silica (SiO2) [C2/c], substitutional Nb on the Si site (NbSi) (site 1 of 2), 1 out of 18 by MS0 → total magnetic moment per cell 1 Bohr magnetons, highest spin magnetic moment among all atomic sites 0.720 Bohr magnetons
ErMn2Ge2(100) surface [I4/mmm], 7.8-Å-thick slab by DFT (r2SCAN) (remark: doubtful: the cell isn't fully relaxed) → magnetic moment per atom 2.18 μB/atom
Cd4Hg2S3Se3 [Pmm2], neutral interstitial Hg (Hg_i), vs. pure elements, 24 atoms/cell by DFT (LDA) (remark: doubtful: it includes the strain energy of another functional's geometry) → formation enthalpy 1.47 eV
Hg2ZnS3(100) surface [Cmc21], 18.1-Å-thick slab by Stillinger-Weber (force field) → surface formation energy 0.69 J/m2
Ta3As(100) surface [I-4], 12.9-Å-thick slab by DFT (r2SCAN) → DOS near EF (about ±0.2 eV) 0.644 states/eV per atom
Sb2SeTe2 [P21/m], two-dimensional crystal, 1L nanosheet by DFT (LDA) (remark: doubtful: it includes the strain energy of another functional's geometry) → E_f -0.08 eV per atom
VIr2Al8(001) surface [Immm], 5.5-Å-thick slab by HISS+SOC → vacuum work function 4.54 eV
WRu5 [P-62m] by DFT-PBEsol → elastic constant C33 692.3 GPa, elastic constant C44 199.6 GPa, Hill-averaged Poisson ratio 0.251, longitudinal sound velocity vl (polycrystalline) 6.658 km s⁻¹, polycrystalline shear wave velocity 3.840 km s⁻¹, θD^el 530.5 K
K2MnCl4Br2(101) surface [I4/mmm], 11.3-Å-thick slab by DFT (r2SCAN) → magnetic moment per atom 0.33 μB/atom
Ag2Cu3AuI8 [C2] by hybrid DFT (HSE06) (remark: doubtful: it includes the strain energy of another functional's geometry) → excess enthalpy over a mechanical mixture of I-4 AgCu2I4 and I-4 AgAu2I4 -0.255 meV/atom
NaMg2InSe4 [I-42m], (100) surface, 6.2 Å film by DFT (r2SCAN) → E_vac − E_CBM 3.73 eV
In2Ga3Al3P8 [Pm], neutral Ga-on-In antisite (site 1 of 2), 32-atom cell, from the pure elements by PET-OMAD-S (machine-learned potential) → formation enthalpy -0.42 eV